Simulation summary

F_O defect in a-In-Zn-O (In/Zn = 2/1), O site originally coordinated by four In atoms at 2.10, 2.18, 2.26 and 2.26 Å | r2SCAN (remark: a learned potential made the glass; not checked against measurements; one site in one model) | reaction energy of filling the O vacancy (negative if favourable) (from ½F2, charge 0 when empty and +1 when filled, Fermi level at the conduction band minimum) -5.31 eV | reaction energy of filling the O vacancy (negative if favourable) (from ½F2, charge +2 when empty and +1 when filled, Fermi level at the conduction band minimum) -4.11 eV